Within r2SCAN+rVV10, the (10-14) surface plane of NaAsTe2 (R-3m) is found to have an E_surf of 0.30 J/m².
The (100) surface plane of TaCuAg2Te4 (P-42m) (differently terminated) was studied in r2SCAN (remark: may be polar), where its E_surf equals 0.41 J/m².
The (10-12) surface plane of HfSc (P-6m2) was studied in r2SCAN, where its E_surf equals 1.69 J/m².
The (221) surface of Tl8S3Cl2 (C2/m) was studied in r2SCAN+rVV10, where its E_surf equals 0.26 J/m².
The (10-1) surface plane of PtMg2Si2 (C2/m) was studied in r2SCAN, where its E_surf equals 1.04 J/m².
The (20-21) surface plane of AlZr2N MAX phase was studied in PBEsol, where its E_surf equals 1.86 J/m².
Within r2SCAN, the (210) surface plane of AuBaSi (P213) is found to have an E_surf of 0.70 J/m².
The (100) surface of Li2HgTl (P4/mmm) was studied in r2SCAN+rVV10, where its E_surf equals 0.74 J/m².
Within r2SCAN+U, the (151) surface of LiNi3AlO5 (C2/m) is found to have an E_surf of 1.06 J/m².
Within r2SCAN, the (11-20) surface plane of ZnCdTeSe (R3m) is found to have an E_surf of 0.33 J/m².
Within r2SCAN+rVV10, the (10-14) surface plane of PbGeS2 (R3m) is found to have an E_surf of 0.31 J/m².
The (001) surface plane of Zr2InS4 (P2/m) was studied in r2SCAN, where its E_surf equals 0.06 J/m².
The (010) surface of Sn6Se5 (C2/m) was studied in r2SCAN+rVV10 (remark: perhaps lowered by a distortion), where its E_surf equals 0.21 J/m².
The (001) surface plane of D023-Ga3Zr was studied in r2SCAN+rVV10, where its E_surf equals 1.51 J/m².
Within r2SCAN, the (101) surface plane of Bi2TeO6 (Cmce) is found to have an E_surf of 0.95 J/m².
Within r2SCAN+rVV10, the (01-12) surface of RbK2TbV2O8 (P-3m1) is found to have an E_surf of 0.66 J/m².
Within r2SCAN, the (112) surface plane of Sn2Rh2Ac (P4/nmm) is found to have an E_surf of 1.10 J/m².
Within r2SCAN, the (30-31) surface plane of Zn5Sr (P6/mmm) is found to have an E_surf of 0.94 J/m².
The (01-1) surface plane of PtNi7Si8 (P-1) (spin-unpolarized) was studied in r2SCAN, where its E_surf equals 1.86 J/m².
Within r2SCAN, the (110) surface plane of Ni4ScP2 (P42/mnm) (spin-unpolarized) is found to have an E_surf of 1.98 J/m².
The (100) surface plane of AgSc2Si2 (P4/mbm) was studied in r2SCAN+rVV10, where its E_surf equals 1.74 J/m².
The (100) surface plane of Rb2Cs2O (Pbam) was studied in r2SCAN+rVV10 (remark: perhaps lowered by a distortion), where its E_surf equals 0.13 J/m².
Within r2SCAN, the (010) surface plane of AuLaO3 (Pbcm) is found to have an E_surf of 0.93 J/m².
The (10-17) surface of Ca3Nb4O12F2 (R-3m) was studied in r2SCAN, where its E_surf equals 1.03 J/m².